* beta-Si₃N₄ (#176), Hf replacing Si next to Hf replacing Si (HfSi–HfSi), charge -1, spin 1/2, about C1 symmetry, nucleus: Hf with 5 N at 1.98 to 2.79 Å, part of the defect and with the most spin, mean of 2 alike: PBEsol on HSE06 geometries (remark: hardly checked against measurements for such a metal; the orbital term is left out, and may be large; the isotropic part lacks core polarization) ¹⁷⁷Hf isotropic hyperfine parameter a_iso 37.8 MHz, dipolar ¹⁷⁷Hf hyperfine coupling constant T (A∥ = a_iso + 2T) 16.0 MHz
* HfO2 (Pca21), N on O's site next to Sc on Hf's site, charge +3, spin 1/2, on the O site with 3 Hf at a mean 2.10 Å, about C1 symmetry, nucleus: Hf with 7 O at 2.08 to 2.30 Å, 3.05 Å from the atom with the most spin: r²SCAN on HSE06 geometries (remark: the electron may be partly the host's own; the isotropic part lacks core polarization) ¹⁷⁷Hf isotropic hyperfine parameter a_iso 28.1 MHz, dipolar ¹⁷⁷Hf hyperfine coupling constant T (A∥ = a_iso + 2T) 3.36 MHz
* tetragonal HfSiO₄ (#141), Al replacing Si next to P replacing Si (AlSi–PSi), charge +1, spin 1/2, about Cs symmetry, nucleus: Hf with 8 O at 2.06 to 2.29 Å, 2.2 Å from the atom with the most spin: DD-PBE0 on HSE06 geometries (remark: the isotropic part lacks core polarization) ¹⁷⁷Hf isotropic hyperfine parameter a_iso -14.2 MHz, dipolar ¹⁷⁷Hf hyperfine coupling constant T (A∥ = a_iso + 2T) -0.85 MHz
* HfZrO₄ (#7), W replacing Hf next to a native O interstitial (W_{Hf}–Oᵢ), polar orthorhombic phase, Hf and Zr in alternate (001) planes, charge -2, spin 1, about C1 symmetry, nucleus: Hf with 8 O at 2.07 to 2.35 Å, 3.5 Å from the atom with the most spin: PBEsol on HSE06 geometries (remark: hardly checked against measurements for such a metal; the isotropic part lacks core polarization) ¹⁷⁷Hf isotropic hyperfine parameter a_iso 11.9 MHz, dipolar ¹⁷⁷Hf hyperfine coupling constant T (A∥ = a_iso + 2T) 0.59 MHz